Calculated properties

Task: estimate the G0W0 with spin-orbit coupling result for Zn2Ge2AsP3 (C2).
Answer: calculated electronic band gap 1.86 eV

Task: estimate the HSE06 hybrid DFT result for chalcopyrite CuGaS2.
Answer: calculated minimum direct band gap 2.15 eV
Measurements on it find a band gap of 2.38 eV (chalcopyrite, 298 K).

Task: estimate the HSE06 hybrid DFT result for Cd2Zn2TeSe3 (C2).
Answer: calculated electronic band gap 1.78 eV

Q: What does derived from the RPA on the volume (on r2SCAN's orbitals) give for BaYAgSe3 (Cmcm)?
A: The RPA mass density is 5.923 g/cc.

Task: estimate the r2SCAN meta-GGA result for LiCo2Ni5 (Fmm2).
Answer: maximum magnetic moment on an individual atom 2.01 Bohr magnetons, net magnetization 0.97 T, magnitude of the spin polarisation P at the Fermi energy 62 % and min(E_non-FM) − E_FM 68 meV per magnetic atom

Q: What does r2SCAN meta-GGA give for SrCa2O3 (Immm)?
A: The shear elastic modulus is 72 GPa and the E is 176 GPa.

Q: What does r2SCAN+rVV10 give for Ag2ZnSnSe2S2 (C2)?
A: The D_calc is 5.34 g/cc, the ΔE vs. competing phases is 24 meV/atom and the cohesive energy is 3.31 eV per atom.

Task: estimate the DFT (PBEsol) result for antiperovskite Cr3GaN.
Answer: B_0 262 GPa

Task: estimate the the RPA on formation and cohesion (on r2SCAN's orbitals) result for double perovskite Ba2CaTeO6.
Answer: E_coh (RPA) 4.89 eV per atom and compound formation energy from RPA total energies -2.68 eV per atom

Q: What does the RPA on formation and cohesion (on r2SCAN's orbitals) give for Cu3BS4 (I-42m)?
A: The E_coh (RPA) is 3.65 eV per atom and the compound formation energy from RPA total energies is -0.362 eV per atom.

Task: estimate the r2SCAN meta-GGA result for GaZr3N2 (P63/mmc).
Answer: V/N 14.7 Å³ per atom

Q: What does r2SCAN meta-GGA give for V2Ru3In (P4/mmm)?
A: The V/N is 14.5 Å³ per atom.